At the DD-PBE0 on r²SCAN geometries level, interstitially incorporated Cu in amorphous Zr2Al2O7 (Fermi level in the centre of the gap) (remark: not checked against measurements; a learned potential made the glass) shows a ground-state charge state of 1 e.
According to r²SCAN+rVV10 on r²SCAN geometries, interstitially incorporated Ca in amorphous AlN (Fermi level in the centre of the gap) (remark: not checked against measurements; a learned potential made the glass) has a ground-state charge state of 2 e.
At the HSE06 on r²SCAN geometries level, Si_i at the 30° Si-core Shockley partial in the basal plane of silicon carbide (SiC) (P6_3mc) (4H polytype, Burgers vector 1/3⟨1-100⟩, line along ⟨11-20⟩, glide plane (0001), core structure: glide set, with its core atoms paired along the line, one defect per 12.3 Å of line) (remark: not checked against measurements) shows a thermodynamically stable defect charge state at the core, midgap Fermi level of 1 e, a most stable charge state in the bulk with the Fermi level at mid-gap of 2 e, an ε(+2/+1) − E_VBM,bulk at the core of 1.47 eV, an ε(+1/0) − E_VBM,bulk at the core of 1.62 eV, a bulk defect level (+3/+2) above E_v of 0.87 eV and a bulk defect level (+2/0) above E_v of 2.17 eV.
According to PBEsol on r²SCAN geometries, interstitially incorporated Ca in amorphous Al2O3 (Fermi level in the centre of the gap) (remark: not checked against measurements; a learned potential made the glass) has a ground-state charge state of 2 e.
At the r²SCAN+rVV10 on r²SCAN geometries level, an interstitial La atom in amorphous hydrogenated silicon carbonitride, a-SiCN:H, containing 39 at.% H (Fermi level in the centre of the gap) (remark: not checked against measurements; the glass is a bond-switching model) shows a ground-state charge state of 1 e.
At the DFT-r2SCAN level, interstitially incorporated Al in amorphous Zr2Al2O7 (Fermi level in the centre of the gap) (remark: not checked against measurements; a learned potential made the glass) shows a ground-state charge state of 3 e.
At the HSE06 on r²SCAN geometries level, interstitial O at the 90° Shockley partial in Si (Fd-3m) (Burgers vector 1/6⟨112⟩, line along ⟨110⟩, glide plane (111), core structure: glide set, with the double-period reconstruction, one defect per 15.4 Å of line) (remark: not checked against measurements) shows a thermodynamically stable defect charge state at the core, midgap Fermi level of 0.00 e and a most stable charge state in the bulk with the Fermi level at mid-gap of 0.00 e.
At the DFT-r2SCAN level, an extra Ba atom in hydrogenated amorphous silicon carbonitride (SiCN:H) with 39% H (Fermi level at mid-gap) (remark: not checked against measurements; the glass is a bond-switching model; no lower charge was tried) shows a ground-state charge state of 0.00 e.
At the DFT-r2SCAN level, an extra Mo atom in hydrogenated amorphous silicon, with 10% H (Fermi level at mid-gap) (remark: not checked against measurements; a learned potential made the glass; no lower charge was tried) shows a ground-state charge state of 0.00 e.
At the HSE06 on r²SCAN geometries level, interstitially incorporated Li in amorphous InGaZnO4 (Fermi level in the centre of the gap) (remark: not checked against measurements; a learned potential made the glass) shows a ground-state charge state of 1 e.
According to DFT-r2SCAN, interstitially incorporated K in amorphous InGaZnO4 (Fermi level in the centre of the gap) (remark: not checked against measurements; a learned potential made the glass) has a ground-state charge state of 1 e.
At the DFT-r2SCAN level, interstitially incorporated K in amorphous AlN (Fermi level in the centre of the gap) (remark: not checked against measurements; a learned potential made the glass) shows a ground-state charge state of 1 e.
According to DD-PBE0 on r²SCAN geometries, an added aluminum atom in densified amorphous SiO2 (Fermi level in the centre of the gap) (remark: not checked against measurements; the glass is a bond-switching model) has a ground-state charge state of 1 e.
According to PBEsol on r²SCAN geometries, interstitially incorporated Mo in amorphous In2O3 (Fermi level in the centre of the gap) (remark: not checked against measurements; a learned potential made the glass; the cell was lower at charge +5, which isn't counted) has a ground-state charge state of 6 e.
According to DD-PBE0 on r²SCAN geometries, an extra Ru atom in amorphous Si3N4 (Fermi level at mid-gap) (remark: not checked against measurements; a learned potential made the glass; the guest binds to a flaw of the glass in some cells) has a ground-state charge state of 0.00 e.
At the DD-PBE0 on r²SCAN geometries level, interstitially incorporated K in amorphous ZrSiO4 (Fermi level in the centre of the gap) (remark: not checked against measurements; a learned potential made the glass) shows a ground-state charge state of 1 e.
According to DD-PBE0 on r²SCAN geometries, an extra In atom in amorphous SiO2 with one OH group per six Si (Fermi level in the centre of the gap) (remark: not checked against measurements; the glass is a bond-switching model) has a ground-state charge state of 1 e.
According to r²SCAN+rVV10 on r²SCAN geometries, one Rb interstitial in carbon-doped oxide (SiCOH) with one in four bridges being CH2 (Fermi level in the centre of the gap) (remark: not checked against measurements; the glass is a bond-switching model) has a ground-state charge state of 1 e.
At the DD-PBE0 on r²SCAN geometries level, interstitially incorporated Mn in amorphous SiO2 (Fermi level in the centre of the gap) (remark: not checked against measurements; a learned potential made the glass) shows a ground-state charge state of 2 e.
At the HSE06 on r²SCAN geometries level, interstitially incorporated Mo in amorphous Ta2O5 (Fermi level in the centre of the gap) (remark: not checked against measurements; a learned potential made the glass) shows a ground-state charge state of 5 e.
According to HSE06 on r²SCAN geometries, an interstitial Ge atom in amorphous hydrogenated silicon carbonitride, a-SiCN:H, containing 39 at.% H (Fermi level in the centre of the gap) (remark: not checked against measurements; the glass is a bond-switching model; no lower charge was tried) has a ground-state charge state of 0.00 e.
At the r²SCAN+rVV10 on r²SCAN geometries level, an interstitial Mo atom in phosphosilicate glass with P/Si ratio 1/8 (Fermi level in the centre of the gap) (remark: not checked against measurements; the glass is a bond-switching model; no lower charge was tried) shows a ground-state charge state of 0.00 e.
At the DFT-r2SCAN level, sodium interstitial in amorphous SiBCN with 8% hydrogen (Fermi level in the centre of the gap) (remark: not checked against measurements; the glass is a bond-switching model; the guest binds to a flaw of the glass in some cells) shows a ground-state charge state of 1 e.
At the r²SCAN+rVV10 on r²SCAN geometries level, an extra K atom in amorphous Si4O5N2 (Fermi level at mid-gap) (remark: not checked against measurements; a learned potential made the glass) shows a ground-state charge state of 1 e.